When unstrained ZnGeAs2 (chalcopyrite, I-42d) is measured, the band gap is 1.15 eV (300 K). We ran LDA on chalcopyrite ZnGeAs2 in I-42d, #122 ((110) biaxial strain, ε = +1.2%) (remark: doubtful: the gap is so narrow that the bands may be crossed or inverted) and found that its calculated band gap is 0.1 eV.
When MgCdPbZnSe4 in I-4, #82 is calculated with GGA-PBEsol (remark: without LO-TO splitting), the highest zone-center phonon is 263 cm-1.